DFT results

O-doped Cu Σ5(310) GB (interstitial site 1); PET-MAD (a learned potential); average segregation energy per defect: -1.04 eV; GB energy: 0.121 J/m^2; excess volume: 0.685 Å
Σ = 7 (123) CSL boundary in iridium decorated with S atoms in interstices 1 and 2; r2SCAN (VASP, on a learned potential's structure, coarse mesh); average segregation energy per defect: -1.68 eV
Σ19(331) grain boundary in Rh, second form, with H in hole 3 and Si for its tight atom; PET-MAD (a learned potential); average segregation energy per defect: -0.412 eV; excess volume: 1.32 Å
a (10-11) grain boundary in Ru with C in hole 3 and C for its tight atom; PET-MAD (a learned potential, grain ang: 18, relaxed ang: 12); average segregation energy per defect: -0.537 eV; GB energy: -0.908 J/m^2; excess volume: 1.00 Å
a Σ5(210) grain boundary in Rh with P in hole 1; PET-MAD (a learned potential); average segregation energy per defect: -2.37 eV; GB energy: -0.978 J/m^2; excess volume: 0.856 Å
(10-12) ruthenium grain boundary decorated with an interstitial C atom in void 2 and a substitutional S atom on the dilated lattice site; PET-MAD (a learned potential); average segregation energy per defect: -0.414 eV; GB energy: -0.0332 J/m^2; excess volume: 1.35 Å
Σ3(111) twin boundary in Cu with B occupying interstitial position 1; PET-MAD (a learned potential); average segregation energy per defect: -0.203 eV; GB energy: -0.561 J/m^2; excess volume: 1.18 Å
a Σ13(320) grain boundary in Cu with S in hole 1 and S for its roomy atom; PET-MAD (a learned potential); average segregation energy per defect: -0.737 eV; excess volume: 1.78 Å
C-decorated Σ9(114) GB of Cu (interstitial position 1); r2SCAN (our DFT code, relaxing); average segregation energy per defect: -0.222 eV; GB energy: 0.58 J/m^2; excess volume: 0.435 Å
Cu Σ27(115) GB + vacancy (loose site) + vacancy (tight site); PET-MAD (a learned potential); average segregation energy per defect: -1.18 eV; excess volume: 0.169 Å
Σ13(320) grain boundary in Mo (second structure) with C atoms at interstitial sites 1 and 2; r²SCAN; average segregation energy per defect: -2.39 eV; GB energy: 0.0558 J/m^2; excess volume: 0.443 Å
a Σ11(113) grain boundary in Cu with Si for its tight atom, in a 2-fold cell; PET-MAD (a learned potential); average segregation energy per defect: -0.0107 eV; GB energy: 0.339 J/m^2; excess volume: 0.708 Å